Simulation summary

1. HfInS2 in R-3m: PBEsol mean density of states in a window of roughly ±0.2 eV centred on EF 0.398 states/eV per atom, ⟨vF⟩ 6.229 10⁵ m/s